DFT results

Ta3B4 on InAs(001) | r2SCAN with HSE06 band edges (remark: this method failed its lab check) | electron barrier: -0.36 eV | hole barrier: 0.61 eV
Pb₂ZrTiO₆(110) [perovskite (100)] on top of Cs₂O(10-14) | r2SCAN+rVV10 with HSE06 band edges | valence offset (film less substrate): -0.29 eV
trigonal Si₃N₄(10-10)/Nb(110) junction | r2SCAN+rVV10 (remark: an idealized interface; this method failed its lab check) | inverse interface capacitance with relaxed ions: -0.3 m²/F | added equivalent oxide thickness with relaxed ions: -0.1 Å
Nb₃Si₂(111)/Sm₂O₂S(01-11) junction | r2SCAN+rVV10 | shortest distance across: 2.13 Å | interface dipole: 1.49 eV
F-43m SiC(110) on F-43m GaP(110) | r2SCAN+rVV10 | work of separation: 2.34 J/m² | shortest distance across: 1.91 Å | interface dipole: 0.20 eV
FePt(001)/YPt₃(100) junction | r2SCAN+rVV10 | work of separation: 4.74 J/m² | shortest distance across: 2.40 Å | contact potential: -0.84 eV
Zn(0001) on top of V-terminated A15-structured V₃Si(111) | r2SCAN+rVV10 | work of separation: 3.20 J/m² | contact angle: 0 degrees | spacing: 1.82 Å
CaAg(010) contact on MgWO₄(010) | r2SCAN+rVV10 with HSE06 band edges (remark: this method failed a lab check: a barrier's change between two metals on one substrate) | electron barrier: 0.33 eV | hole barrier: 4.48 eV
tetragonal HfO₂(101) on top of KTbS₂(0001) | r2SCAN+rVV10 with HSE06 band edges (remark: 4f levels left out) | valence offset (film less substrate): -5.36 eV | conduction offset (film less substrate): -2.20 eV
Al₀.₉₃₇₅Ga₀.₀₆₂₅P/GaP, pseudomorphic on GaP(110) | HSE06+SOC | electron barrier from the first layer into the second: 0.568 eV | hole barrier from the first layer into the second: -0.541 eV | computed first layer's gap: 2.192 eV | computed second layer's gap: 2.218 eV
In₀.₅₆₂₅Ga₀.₄₃₇₅P/Al₀.₀₆₂₅Ga₀.₉₃₇₅As, pseudomorphic on In₀.₅₆₂₅Ga₀.₄₃₇₅P(001) | HSE06+SOC | electron barrier from the first layer into the second: -0.087 eV | hole barrier from the first layer into the second: -0.442 eV | computed first layer's gap: 1.816 eV | computed second layer's gap: 1.287 eV
vertical WSi₂N₄/MoSeS heterostructure of monolayers | HSE06 with r2SCAN's spin-orbit shift | computed lower sheet's gap: 1.938 eV | computed upper sheet's gap: 2.730 eV
MnPt(110) contact on InSb(110) | r2SCAN+rVV10 with HSE06 band edges (remark: this method failed a lab check: a barrier's change between two metals on one substrate) | electron barrier: -0.24 eV | hole barrier: 0.33 eV
ZrS3 on ZrNCl | HSE06 with r2SCAN's spin-orbit shift | computed lower sheet's gap: 2.881 eV | computed upper sheet's gap: 2.013 eV
TaB₂(10-11) contact on RbCl(100) | r2SCAN+rVV10 with HSE06 band edges (remark: this method failed a lab check: a barrier's change between two metals on one substrate) | electron barrier: 2.40 eV | hole barrier: 3.90 eV
Imma SiB3(110) on Cmcm CaPtO3(010) | r2SCAN+rVV10 with HSE06 band edges | valence offset (film less substrate): 0.94 eV | conduction offset (film less substrate): 0.02 eV